Computed values

| Formula | Symmetry | Functional | Remark | Shortest distance between two atoms [Å] |
|---|---|---|---|---|
| monoclinic Pd2NiF8 | C2/m, no. 12 | r²SCAN | not the ground state | 1.918 |
| monoclinic Pt3Sn4 | C2/m, no. 12 | r²SCAN | - | 2.642 |
| monoclinic K3LaF6 | C2/m, no. 12 | HSE06 | - | 2.324 |
| monoclinic VP4 | C2/c, no. 15 | r²SCAN | - | 2.205 |
| monoclinic TlNbOF4 | C2, no. 5 | PBEsol | - | 1.779 |
| monoclinic WIr3Co2 | C2/m, no. 12 | r²SCAN | - | 2.567 |
| monoclinic In5Se | Cm, no. 8 | PBEsol | - | 2.856 |
| monoclinic Hg3Se2Te | Cc, no. 9 | r²SCAN | - | 2.668 |